DFT results

crystal & symmetry & case & method & remark & ΔE$_f$ [eV per atom] \\
\hline
CrCsS$_2$ & Immm & ferromagnetic & TM & doubtful: it includes the strain energy of another functional's geometry & -0.91 \\
C$_6$H$_2$Cl$_2$Te$_4$ & P2$_1$/c & - & HSE06+D3(BJ) & doubtful: it includes the strain energy of another functional's geometry & 0.38 \\
CdNaPbSb & F-43m & - & MACE-MPA-0 (machine-learned potential) & - & -0.09 \\
GaMg$_2$O$_6$V & R3 & - & r2SCAN & - & -2.63 \\